Computed values

DFT-LDA gives SnGeBi2Sb2Te8 (C2/m) (remark: doubtful: it includes the strain energy of another functional's geometry) a mixing energy relative to GeBiSbTe₄ and SnBiSbTe₄ in the C2/m structure of 4.106 meV per atom.